With PBE, we obtain for trigonal InGa₅P₅As (space group No. 156) a volume of 22.2 Å³ per atom.